DFT results

1. Co1 Cu3 (Pm-3m), spins tetrahedral: DFT-LDA net magnetic moment μ 0.00 Bohr magnetons per atom
2. Al4 Co2 Pt1 (Imm2): vdW-DF-cx mean density of states in a window of roughly ±0.2 eV centred on E_F 0.490 states/eV per atom
3. Pt1 Se4 W1 (R-3m): revTPSS (remark: doubtful: it includes the strain energy of another functional's geometry) formation energy per atom -0.24 eV/atom
4. HfGeO4 (C2/m): DFT (PBEsol) electron effective mass m* 0.48 m0
5. Nb2Co2Al (Immm): SevenNet-0 (machine-learned potential) lowest zone-center optical phonon frequency (negative if imaginary) 56.19 1/cm
6. Sc2Mn2CSi2 (C2/m), spins ferromagnetic: DFT (PBEsol) net magnetic moment μ 0.23 Bohr magnetons per atom
7. Fe5 Ti1 (F-43m): r2SCAN meta-GGA (remark: doubtful) ρ_calc 7.083 g/cm^3, ⟨d_NN⟩ 2.518 angstrom, lattice constant a 6.744 angstrom, average distance from the Fe site to the atoms in its nearest-neighbour shell 2.561 angstrom
8. Al1 As3 Ga2 (I-4m2), +2.4% biaxial strain in the (001) plane, other dimensions held: GFN1-xTB (tight binding) lowest zone-center optical phonon frequency (negative if imaginary) 62.58 1/cm